Calculated properties

1. In₂ZrI₆ (R3̄), freestanding sheet, 2 layers: hybrid DFT (HSE06) (remark: doubtful: the run may have ended in a false, metastable or unconverged electronic or spin state) theoretical E_g (direct) 2.008 eV